At the r²SCAN+U level, NiBO<sub>3</sub> (space group R-3, No. 148) shows a largest atomic magnetic moment of 1.62 μ_B, a J<sub>s</sub> of 0.28 T and a magnetic energy difference ΔE = E<sub>other</sub> − E<sub>FM</sub> (lowest-energy other order) of 17 meV per magnetic atom.
According to r2SCAN, Ta5Ge3 (space group P4mm) has a largest atomic magnetic moment of 0.11 μ_B, a J<sub>s</sub> of 0.04 T, an absolute value of the spin polarization at E<sub>F</sub> of 6 % and a magnetic energy difference ΔE = E<sub>other</sub> − E<sub>FM</sub> (lowest-energy other order) of 9 meV per magnetic atom.
At the r2SCAN level, MnFe5Al6 (space group Cmmm) shows a largest atomic magnetic moment of 3.03 μ_B, a J<sub>s</sub> of 0.04 T, an absolute value of the spin polarization at E<sub>F</sub> of 5 % and a magnetic energy difference ΔE = E<sub>other</sub> − E<sub>FM</sub> (lowest-energy other order) of -95 meV per magnetic atom.
According to r²SCAN+U, BeNiAl4O8 (space group R-3m) has a largest atomic magnetic moment of 1.76 μ_B, a J<sub>s</sub> of 0.00 T and a magnetic energy difference ΔE = E<sub>other</sub> − E<sub>FM</sub> (lowest-energy other order) of -3 meV per magnetic atom.
At the r2SCAN level, Ta<sub>4</sub>NiRuC (space group F-43m, No. 216) shows a largest atomic magnetic moment of 0.33 μ_B, a J<sub>s</sub> of 0.00 T, an absolute value of the spin polarization at E<sub>F</sub> of 0.00 % and a magnetic energy difference ΔE = E<sub>other</sub> − E<sub>FM</sub> (lowest-energy other order) of -13 meV per magnetic atom.
At the r²SCAN+rVV10 level, Ge<sub>2</sub>MoO<sub>6</sub> (space group C2/m, No. 12) shows a largest atomic magnetic moment of 0.32 μ_B, a J<sub>s</sub> of 0.00 T and a magnetic energy difference ΔE = E<sub>other</sub> − E<sub>FM</sub> (lowest-energy other order) of -6 meV per magnetic atom.
At the r2SCAN level, Sc<sub>2</sub>NbSi<sub>2</sub> (space group P4/mbm, No. 127) shows a largest atomic magnetic moment of 0.83 μ_B, a J<sub>s</sub> of 0.00 T, an absolute value of the spin polarization at E<sub>F</sub> of 0.00 % and a magnetic energy difference ΔE = E<sub>other</sub> − E<sub>FM</sub> (lowest-energy other order) of -47 meV per magnetic atom.
At the r2SCAN level, PrCoB4 (space group I4/mmm) (remark: 4f moments left out; the magnetic order is undecided) shows a largest atomic magnetic moment of 0.54 μ_B, a J<sub>s</sub> of 0.09 T, an absolute value of the spin polarization at E<sub>F</sub> of 23 % and a magnetic energy difference ΔE = E<sub>other</sub> − E<sub>FM</sub> (lowest-energy other order) of 0.0 meV per magnetic atom.
At the r2SCAN level, Ni<sub>16</sub>CuSn<sub>4</sub>PTeSe (space group I4mm, No. 107) (remark: the magnetic order is undecided) shows a largest atomic magnetic moment of 0.20 μ_B, a J<sub>s</sub> of 0.01 T, an absolute value of the spin polarization at E<sub>F</sub> of 1 % and a magnetic energy difference ΔE = E<sub>other</sub> − E<sub>FM</sub> (lowest-energy other order) of 0.1 meV per magnetic atom.
At the r2SCAN level, HfRh<sub>2</sub>Pt<sub>6</sub> (space group P-31m, No. 162) shows a largest atomic magnetic moment of 0.57 μ_B, a J<sub>s</sub> of 0.00 T, an absolute value of the spin polarization at E<sub>F</sub> of 0.00 % and a magnetic energy difference ΔE = E<sub>other</sub> − E<sub>FM</sub> (lowest-energy other order) of -12 meV per magnetic atom.
At the r²SCAN+rVV10 level, NaMg<sub>4</sub>Ti (space group Pmma, No. 51) shows a largest atomic magnetic moment of 1.24 μ_B, a J<sub>s</sub> of 0.00 T, an absolute value of the spin polarization at E<sub>F</sub> of 0.00 % and a magnetic energy difference ΔE = E<sub>other</sub> − E<sub>FM</sub> (lowest-energy other order) of -4 meV per magnetic atom.
At the r²SCAN+rVV10 level, TlGd<sub>4</sub>Al<sub>3</sub>Nb<sub>2</sub>O<sub>16</sub> (space group P2<sub>1</sub>/c, No. 14) (remark: the magnetic order is undecided) shows a largest atomic magnetic moment of 6.86 μ_B, a J<sub>s</sub> of 0.00 T and a magnetic energy difference ΔE = E<sub>other</sub> − E<sub>FM</sub> (lowest-energy other order) of -2 meV per magnetic atom.
According to r²SCAN+U, Cr2MoO6 (space group P42/mnm) has a largest atomic magnetic moment of 2.36 μ_B, a J<sub>s</sub> of 0.00 T and a magnetic energy difference ΔE = E<sub>other</sub> − E<sub>FM</sub> (lowest-energy other order) of -9 meV per magnetic atom.
According to r2SCAN, Tc<sub>3</sub>Ge<sub>5</sub> (space group Pnna, No. 52) has a largest atomic magnetic moment of 0.48 μ_B, a J<sub>s</sub> of 0.09 T, an absolute value of the spin polarization at E<sub>F</sub> of 75 % and a magnetic energy difference ΔE = E<sub>other</sub> − E<sub>FM</sub> (lowest-energy other order) of 14 meV per magnetic atom.
According to r2SCAN, MoCrAl<sub>3</sub>Si (space group C2, No. 5) has a largest atomic magnetic moment of 2.64 μ_B, a J<sub>s</sub> of 0.00 T, an absolute value of the spin polarization at E<sub>F</sub> of 0.00 % and a magnetic energy difference ΔE = E<sub>other</sub> − E<sub>FM</sub> (lowest-energy other order) of -7 meV per magnetic atom.
At the r2SCAN level, AgTcO<sub>3</sub> (space group R-3c, No. 167) shows a largest atomic magnetic moment of 0.80 μ_B, a J<sub>s</sub> of 0.00 T, an absolute value of the spin polarization at E<sub>F</sub> of 0.00 % and a magnetic energy difference ΔE = E<sub>other</sub> − E<sub>FM</sub> (lowest-energy other order) of -73 meV per magnetic atom.
At the r2SCAN level, NiCu<sub>2</sub>Au<sub>5</sub> (space group P4/mmm, No. 123) shows a largest atomic magnetic moment of 0.68 μ_B, a J<sub>s</sub> of 0.00 T, an absolute value of the spin polarization at E<sub>F</sub> of 0.00 % and a magnetic energy difference ΔE = E<sub>other</sub> − E<sub>FM</sub> (lowest-energy other order) of -13 meV per magnetic atom.
According to r2SCAN, Sr<sub>5</sub>CaIr<sub>4</sub>O<sub>18</sub> (space group P1, No. 1) has a largest atomic magnetic moment of 0.97 μ_B, a J<sub>s</sub> of 0.00 T and a magnetic energy difference ΔE = E<sub>other</sub> − E<sub>FM</sub> (lowest-energy other order) of -80 meV per magnetic atom.
At the r2SCAN level, U<sub>4</sub>Hf<sub>5</sub>P<sub>10</sub> (space group P-1, No. 2) shows a largest atomic magnetic moment of 2.06 μ_B, a J<sub>s</sub> of 0.00 T, an absolute value of the spin polarization at E<sub>F</sub> of 0.00 % and a magnetic energy difference ΔE = E<sub>other</sub> − E<sub>FM</sub> (lowest-energy other order) of -13 meV per magnetic atom.
At the r2SCAN level, Fe<sub>2</sub>AsSe<sub>3</sub> (space group P2<sub>1</sub>/c, No. 14) shows a largest atomic magnetic moment of 0.89 μ_B, a J<sub>s</sub> of 0.00 T and a magnetic energy difference ΔE = E<sub>other</sub> − E<sub>FM</sub> (lowest-energy other order) of -7 meV per magnetic atom.
According to r2SCAN, MnReO<sub>5</sub> (space group P2<sub>1</sub>/c, No. 14) has a largest atomic magnetic moment of 3.11 μ_B, a J<sub>s</sub> of 0.00 T and a magnetic energy difference ΔE = E<sub>other</sub> − E<sub>FM</sub> (lowest-energy other order) of -38 meV per magnetic atom.
At the r2SCAN level, CsRh<sub>3</sub>O<sub>6</sub> (space group Cm, No. 8) (remark: the magnetic order is undecided) shows a largest atomic magnetic moment of 0.16 μ_B, a J<sub>s</sub> of 0.00 T, an absolute value of the spin polarization at E<sub>F</sub> of 0.00 % and a magnetic energy difference ΔE = E<sub>other</sub> − E<sub>FM</sub> (lowest-energy other order) of 0.0 meV per magnetic atom.
According to r2SCAN, K4WTcSb2F24 (space group Pmmm) (remark: the magnetic order is undecided) has a largest atomic magnetic moment of 1.71 μ_B and a J<sub>s</sub> of 0.07 T.
At the r²SCAN+U level, Cs<sub>16</sub>Li<sub>16</sub>Co<sub>7</sub>BO<sub>32</sub> (space group P1, No. 1) (remark: the magnetic order is undecided) shows a largest atomic magnetic moment of 2.96 μ_B, a J<sub>s</sub> of 0.06 T and a magnetic energy difference ΔE = E<sub>other</sub> − E<sub>FM</sub> (lowest-energy other order) of -4 meV per magnetic atom.